Simulation summary

| crystal | system | functional | remark | N_s↑ − N_s↓ in the atom's PAW sphere [electrons] | α minus β p-electron population in the atom's PAW sphere [electrons] | d-orbital spin population in the atom's PAW sphere [electrons] |
|---|---|---|---|---|---|---|
| InGaZnO4 (amorphous) | Zn atom (neighbours O at 1.88, 1.89, 1.97 and 2.13 Å; nearest metal Ga at 2.92 Å; 4.53 Å from the defect) at an O vacancy (charge +1; the missing O was bonded to 1 Ga and 2 Zn; nearest metals Zn at 1.8 Å, Ga at 1.8 Å, Zn at 2.3 Å, Zn at 2.6 Å and Zn at 3.2 Å) | HSE06 on r2SCAN geometries | a learned potential made the glass; it may ionize in a larger cell; this form is never the stable one in HSE06 | 0.003 | 0.003 | 0.001 |